monoclinic C4H7KO6 [#9] by r2SCAN+rVV10 → single-crystal elastic constant C11 33.2 GPa, single-crystal elastic constant C12 18.1 GPa, single-crystal elastic constant C13 25.2 GPa, single-crystal elastic constant C22 37.8 GPa, single-crystal elastic constant C23 16.4 GPa, single-crystal elastic constant C33 105 GPa
BaMgAl3 [I-4m2] by r2SCAN → single-crystal elastic constant C11 85.1 GPa, single-crystal elastic constant C12 26.4 GPa, single-crystal elastic constant C13 29.7 GPa, single-crystal elastic constant C33 88.4 GPa, single-crystal elastic constant C44 47.7 GPa, single-crystal elastic constant C66 36.6 GPa
monoclinic intermetallic Ca2Au2InGa3 [#8] by r2SCAN → single-crystal elastic constant C11 129 GPa, single-crystal elastic constant C12 45.3 GPa, single-crystal elastic constant C13 36.0 GPa, single-crystal elastic constant C22 135 GPa, single-crystal elastic constant C23 58.9 GPa, single-crystal elastic constant C33 106 GPa
Ca4BiSbO [I4mm] by r2SCAN+rVV10 → single-crystal elastic constant C11 110 GPa, single-crystal elastic constant C12 26.5 GPa, single-crystal elastic constant C13 27.8 GPa, single-crystal elastic constant C33 72.9 GPa, single-crystal elastic constant C44 30.2 GPa, single-crystal elastic constant C66 46.0 GPa